As measured, unstrained TiO2 (tetragonal) has a band gap of 3.05 eV. We ran hybrid DFT (HSE06) on TiO2 [Fd-3m] (+2.25% biaxial strain in the (001) plane) and found that its theoretical electronic band gap is 4.90 eV.

We ran rSCAN on Mg4H7F [#38] (uniaxially strained by -1.5% along [010]) and found that its theoretical electronic band gap is 4.51 eV.

We ran HSEsol on K2Li2AsBr [#160] (under an applied pressure of 0.5 GPa) and found that its theoretical electronic band gap is 0.86 eV.

When SrSnO3 (perovskite, Pnma) is measured, the optical gap is 4.06 eV. When cubic SrSnO3 is calculated with DFT (PBE), the theoretical electronic band gap is 0.96 eV.

When unstrained Sb (amorphous) is measured, the band gap is 0.1 eV. When rhombohedral Sb ((0001) biaxial strain, ε = +1.5%) is calculated with DFT-LDA, the theoretical electronic band gap is 0.00 eV.

When TiTa2W3 [P2/m] is calculated with DFT (PBE), the theoretical electronic band gap is 0.00 eV.

We ran HSEsol on a freestanding sheet of Zr3S5Te (remark: doubtful: the step to a band edge, which was taken from another method's bands, may not hold here) and found that its theoretical electronic band gap is 0.57 eV.

When HfZrTi2O8 [#25] (uniaxial ε_[001] = +3.6%, ε⊥ = 0) is calculated with AM05, the theoretical electronic band gap is 2.09 eV.

When Na (bcc, Im-3m) at ambient pressure is measured, the band gap is 0 eV (a metal, no gap). When Na [#229] (under an applied pressure of 2 GPa) is calculated with PW91, the theoretical electronic band gap is 0.00 eV.

We ran DFT (PBE) on KLiNb2O6 [R3m] (-1.6% biaxial strain in the (0001) plane) and found that its theoretical electronic band gap is 2.12 eV.